Computed values

When tetragonal Ba1 O6 Sn1 Sr1 Zr1 [I-4] is calculated with r²SCAN, the D_calc is 6.255 g/cc, the average nearest-neighbor distance is 2.203 Å, the lattice parameter a is 5.821 Å, the c lattice constant is 8.318 Å, the average nearest-neighbor distance around Sr (CN = 8) is 2.795 Å and the average nearest-neighbor distance around Ba (CN = 8) is 2.847 Å. When monoclinic Ge1 Si5 Ti2 W1 [C2] is calculated with r²SCAN, the D_calc is 6.490 g/cc, the average nearest-neighbor distance is 2.539 Å, the lattice parameter a is 4.724 Å, the b lattice parameter is 8.193 Å, the c lattice constant is 6.514 Å and the β (conventional cell) is 90.04 °.